First-principles data

| crystal | symmetry | case | functional | remark | result |
|---|---|---|---|---|---|
| a-In–Ga–Zn–O with cation ratio In:Ga:Zn = 2:1:2 | - | In atom (bonded to 6 O; 3.03 Å from the defect) at interstitial H (charge -1; as H on metal; nearest metals Zn at 1.6 Å, Ga at 1.8 Å, In at 3.0 Å, Zn at 3.5 Å and In at 3.5 Å) | HSE06 on r2SCAN geometries | such values missed their lab check, which had only other elements; a learned potential made the glass; usually not the lowest form at this charge; includes a lasting rearrangement of the glass | ¹¹⁵In NMR quadrupolar coupling parameter C_Q -173 MHz |
| surface reaction cyclo[CH₂CH₂CH₂CH₂CH](ads) → cyclo[CH₂CH₂CH₂CHCH](ads) + H(ads) on CoAl(110) with mixed Al/Co termination | - | - | rev-vdW-DF2 | this method missed its lab check | intrinsic activation energy of the surface step, from the adsorbed reactant 0.03 eV |
| CO(ads) on CH₃C-precovered Ir(111) with a CH₃C areal density of 4.8 × 10^14 cm⁻² | - | 1.03 nm² cell | rev-vdW-DF2 | - | d_min(C–Ir), adsorbate C to surface Ir 1.83 Å; r(C–O) within the adsorbate 1.16 Å |
| the gas-phase dissociative ionization e⁻ + MoCl(NCMe) → MoCl + MeCN⁺ + 2 e⁻ | - | NCMe: acetonitrile | PBE0-D3(BJ)//ωB97X-D3(BJ) | not checked against measurements; a ground state's spin is unsure | 0 K thermochemical limit for the reaction 13.27 eV |
| RuCp2 adsorbed on amorphous HfO2 with 6.7 F per nm² | - | coverage 0.84 per nm², intact | HSE06-D3//r2SCAN+rVV10 | not checked against measurements; one small patch, and a learned potential made the glass; the surface is metastable, as it has a lower form | adsorption energy (negative if bound) -1.27 eV |
| Li₂Sr₃ | P4₂/mnm | r2SCAN structure | r2SCAN with spin–orbit coupling + Boltzmann transport with a constant relaxation time | the same calculation in r2SCAN missed its lab check on Hall coefficients for a constant mean free path; the structure isn't fully relaxed; the mean Hall coefficient's sign depends on the scattering that is assumed | ordinary low-field Hall coefficient RH for B ∥ a at 295 K (negative for electrons) 4.47 ×10⁻¹⁰ m³/C; initial slope dρ_H/dB of the ordinary Hall resistivity at 295 K for B ∥ c (negative if electron-like) -11.6 ×10⁻¹⁰ m³/C; directional mean of the ordinary Hall coefficient for ωcτ ≪ 1 at 295 K (RH < 0 for electrons) -0.870 ×10⁻¹⁰ m³/C |
| OH-terminated amorphous SiO₂ (4.1 OH nm⁻²) | - | surface O atom (bonded to H and Si, and to Hf of the adsorbate; donating an H bond to O; 0.9 Å below the adsorbate-free surface's top heavy atom) beside reacted Hf(NEtMe)4 (turned into C12H33HfN4 (with H from the slab, on O)), coverage 0.69 per nm² | r2SCAN+rVV10 | one small patch, and a learned potential made the glass; the surface is metastable, as it has a lower form; other products may be lower | d(O–H) 0.98 Å; d(O–Si) 1.64 Å; interatomic distance of the O-Hf bond (substrate to adsorbate) 2.47 Å; H···O hydrogen-bond length (as donor) 1.85 Å |
| oxidation of the Ge–Si bond in Ge(SiH₃)(OH)₂-SiH₃ (a cluster model of SiGe) by aqueous H₂O₂ in the presence of HCl | - | 3 further explicit waters, etchant at 1 mol/L, its parts already together, an alternative to the lowest path found, multistep oxidation | PBE0-D3(BJ)/SMD//B3LYP-D4 | this method missed its lab check; ωB97M-V's barriers for Ge and SiGe are far above those from measured etch rates | ΔG‡ at 25 °C (maximum rise in G from the reactants or any prior minimum) 87.2 kJ mol⁻¹ |
| isolated neutral Ga–Pb atom pair | - | lowest electronic state found, classical scattering by the repulsive part of the potential, by centre-of-mass energy | scalar-relativistic r2SCAN | not checked against measurements | σm at 100 eV 4.84 Å²; σm at 300 eV 3.17 Å²; σm at 1000 eV 1.80 Å²; σm at 3000 eV 0.991 Å² |
| the gas-phase reaction V(OH)4 → V(OH)3 + OH | - | - | a collision-limit estimate on CCSD(T)//PBE0-D3(BJ) | not checked against measurements; a large T1 diagnostic | maximum possible log10 k∞ at 200 °C, k∞ in s⁻¹ -23.7; maximum possible log10 k∞ at 300 °C, k∞ in s⁻¹ -16.2; maximum possible log10 k∞ at 400 °C, k∞ in s⁻¹ -11.0 |
| the aqueous cleavage of the Si-O bond of Si(OSiH3)F2-OSiH3 (a cluster model of SiO2) by F⁻ with NH4⁺ | - | 3 further explicit waters, etchant at 1 mol/L, its parts already together, associative path | ωB97M-V/SMD//B3LYP-D4 | this method missed its lab check | IM3 adduct electronic energy (vs. free reactants) -54.9 kJ mol⁻¹; relative electronic energy of intermediate 4 (adduct, separated reactants = 0) -55.4 kJ mol⁻¹; electronic energy change from the isolated reactants to the fourth TS (cleavage of the silicon–oxygen bond) -50.4 kJ mol⁻¹; electronic energy of the product complex relative to the isolated reactants -79.7 kJ mol⁻¹ |
| structurally distorted (100)-oriented cubic TaN with a bare surface | - | Si atom (bonded to N of the surface) of reacted SiH4 (split into SiH2 (on N and Ta) and 2 × H (on Ta)), coverage 0.65 per nm² | r2SCAN ΔSCF on r2SCAN+rVV10 geometries | not checked against measurements; the thin slab distorts; the surface is metastable, as it has a lower form; the slab is probably too thin, so it may be 0.4 eV off; other products may be lower | Si 2p3/2 chemical shift from silicon bonded to 4 H in the free SiH₄ molecule, vacuum-referenced by adding the adsorbate-free surface's work function -3.00 eV; initial-state component of the Si 2p3/2 XPS chemical shift with respect to Si coordinated by 4 H in gaseous SiH₄, after addition of the adsorbate-free substrate's work function 0.38 eV; core-hole relaxation component of the silicon 2p3/2 binding energy shift relative to Si bonded to 4 H in an isolated SiH₄ molecule, vacuum-aligned by adding the work function of the adsorbate-free slab -3.38 eV |
| beta-silicon nitride | - | Ge–vacancy defect pair (Ge_Si–Va_Si), charge -1, spin 1/2, about C1 symmetry, nucleus: N with 2 Si at 1.63 Å, 3.17 Å from the atom with the most spin | HSE06 hybrid DFT | - | ¹⁴N HFC principal value Aii (lowest in magnitude) 4.92 MHz; principal component of A(¹⁴N) with the second-largest magnitude 4.99 MHz; principal ¹⁴N hyperfine coupling constant of largest magnitude 9.10 MHz; core-polarization contribution to the ¹⁴N isotropic hyperfine coupling constant -1.19 MHz |
| aqueous-phase complex formation equilibrium [Bi(H₂O)₈]³⁺ + NO₃⁻ ⇄ [Bi(NO₃)(H₂O)₇]²⁺ + H₂O | - | ligand, in any protonation state: nitrate | r2SCAN-D4/SMD//B3LYP-D4 with no outer waters | the same calculation in ωB97M-V/SMD missed its lab check; the method's mean absolute error on like measurements is 8.8 log units | binding constant expressed as log10 K at 25 °C 3.0 |
| the reaction WO2Cl2* + AlH3* → AlH3Cl* + WO2Cl* on W(110) | - | - | rev-vdW-DF2 | this method puts whole depositions too far uphill; a pose with a barely broken bond is lower | reaction energy with each species adsorbed separately -0.64 eV |
| Cu(C₂H₄NO₂)₂⁻ (aq) | - | distorted T-shaped, singlet, ligand bound by 2 amine N and 1 carboxyl O; ligand, in any protonation state: glycinate | B3LYP-D4/C-PCM with no outer waters | - | shortest bond length from Cu to the ligand's amine N 1.951 Å; longest bond length from Cu to the ligand's amine N 1.966 Å; Cu–O(carboxyl) bond length 2.352 Å |